First-principles data

| Compound | Space group | Case | Method | Remark | Theoretical bandgap [eV] | expt. |
|---|---|---|---|---|---|---|
| Nb6Cr2Sn | Imm2 | +3% equibiaxial strain in (001), other strain components zero | MS2 | - | 0.00 | - |
| Sn2Cd3STe4 | C2/m | constrained to the Sn2Ge3STe4 lattice | vdW-DF-C09 | - | 0.00 | - |
| MgZnCu2N | P4/mmm | - | hybrid DFT (HSE06) | - | 0.00 | - |
| Lu | P63/mmc | -0.75% uniaxial strain along [11-20] | hybrid DFT (HSE06) | - | 0.00 | unstrained Lu (P63/mmc): band gap = 0 eV (a metal, no gap) |
| VCu | P4/mmm | constrained to the VRh lattice | WC | - | 0.00 | - |
| Ca2ZrO4 | I4/mmm | constrained to the Ca2MoO4 lattice | hybrid DFT (HSE06) | - | 5.23 | - |
| InGaO3 | Cmc21 | +1% biaxial strain in the (010) plane | rev-vdW-DF2 | - | 1.32 | unstrained InGaO3 (β-Ga2O3 type, C2/m): band gap = 3.3 eV (approximate) |
| CdCr2GeO6 | R3 | - | hybrid DFT (HSE06) | - | 3.97 | - |
| C2H6Se6 | P21/c | - | MS1 | - | 0.65 | - |
| GeSb2Te4 (GST124) | - | 2D slab, uniaxial Δa/a_0 = -1%, with a the shortest lattice vector | HSE06@PBE | - | 0.67 | - |
| Au4Ga3Sb3 | P3m1 | - | hybrid DFT (HSE06) | - | 0.00 | - |
| BeMg2SeTe2 | Imm2 | -1.2% biaxial strain in the (010) plane | hybrid DFT (HSE06) | - | 2.40 | - |
| Ge6SiC | P3m1 | -3.6% biaxial strain in the (0001) plane | hybrid DFT (HSE06) | - | 0.00 | - |
| MgCd2Zn2O5 | F222 | - | hybrid DFT (HSE06) | - | 1.93 | - |
| HfZrS2Te2 | - | sheet, +0.5% uniaxial strain in its plane, at right angles to a shortest lattice vector | HSEsol | - | 0.00 | - |
| VCrGaC | P3m1 | ordering with P3m1 symmetry, 33% of pairs unlike | DFT (PBEsol) | - | 0.00 | - |
| Ti6CoZn | I4/mmm | - | DFT (r2SCAN) | - | 0.00 | - |
| Mn6S4SeTe | Cm | +1.5% strain applied along the [001] axis | hybrid DFT (HSE06) | not the ground state | 1.32 | - |
| InBiS2 | R-3m | +1.6% biaxial strain in the (0001) plane | hybrid DFT (HSE06) | - | 0.00 | - |
| SrSbS4 | P-1 | (001) biaxial strain, ε = -1.5% | hybrid DFT (HSE06) | - | 1.79 | - |
| M-fergusonite lutetium niobate | - | -1% strain applied along the [010] axis | hybrid DFT (HSE06) | - | 5.30 | - |
| AgCuIn | P-6m2 | at 9 gigapascals | WC | - | 0.00 | - |
| LaMnSb2 | P4/nmm | - | AM05 | - | 0.00 | - |
| C2N4O4Te3 | C2/c | - | HSE06+D3 | - | 1.32 | - |
| Ti5C2N3 | Immm | +3% biaxial strain in the (001) plane | PBEsol+DMFT | - | 0.00 | - |
| Sr2Se3 | P-1 | - | HISS | - | 2.31 | - |
| moissanite-6H (silicon carbide) | - | initial space group P63mc, form 1 | hybrid DFT (HSE06) | - | 2.91 | band gap = 2.86 eV (6H, 300 K) |
| Pd4AgGa | Cmmm | - | LDA (VWN) | - | 0.00 | - |
| C9H9ClO3 | P21 | at 1 gigapascals | HSE06+D3(BJ) | - | 4.22 | - |
| Ca2MgAg4Al3 | P-4m2 | on the lattice of Ca2MgAg4Ga3 | hybrid DFT (HSE06) | - | 0.00 | - |
| HfSn2SiO8 | Pmm2 | - | hybrid DFT (HSE06) | - | 3.79 | - |
| LaAu2Li2 | I4/mmm | (001) biaxial strain, ε = -0.8% | hybrid DFT (HSE06) | - | 0.00 | - |